DFT results

Ti9Sc2Al25 (No. 8) (short dopant–dopant distance) was studied in HSE12s (remark: doubtful: it includes the strain energy of another functional's geometry), where its pair binding energy (negative = bound) equals 0.614 eV.
Cu substituting for Ga in SC16 GaAs (Pa-3) (1 in 32) was studied in DFT (LDA), where its computed HOMO-LUMO gap equals 0.000 eV.
VB (Pnma) was studied in DFT-r2SCAN, where its density of states within about 0.4 eV of the Fermi energy equals 0.278 states/eV per atom, its Hill shear modulus equals 250.7 GPa, its isotropic Young's modulus in the Voigt–Reuss–Hill (VRH) scheme equals 582.3 GPa, its ν (Hill average) equals 0.161, its polycrystalline longitudinal sound velocity equals 10.44 km s⁻¹ and its speed of sound (shear waves, polycrystal) equals 6.632 km s⁻¹.
Within r2SCAN+D3(BJ)-ATM, a substitutional Ag impurity at the Pd site in Nb2Pd (No. 129) (1/8 substitution) is found to have a density of states within about 0.4 eV of the Fermi energy of 0.782 states/eV per atom.
Within N12, YAu2Zn5 (No. 12) is found to have a computed bandgap of 0.00 eV.
Within PBE0, In substituting for Tl in KTlO2 (R-3m) (1 in 13) is found to have a computed largest energy gap near the Fermi level of 2.932 eV and a computed HOMO-LUMO gap of 2.932 eV.
Within DFT-r2SCAN, a CaMg4Ag2(001) slab (No. 136) (6.8 Å thick film) is found to have a surface energy per unit area of 0.87 J m⁻².
RhCuSe4 (P2/m) was studied in PET-OMat-S (machine-learned potential), where its Hill shear modulus equals 28.80 GPa, its isotropic Young's modulus in the Voigt–Reuss–Hill (VRH) scheme equals 71.40 GPa, its ν (Hill average) equals 0.240, its polycrystalline longitudinal sound velocity equals 3.615 km s⁻¹, its speed of sound (shear waves, polycrystal) equals 2.115 km s⁻¹ and its Debye temperature (elastic) equals 254.2 K.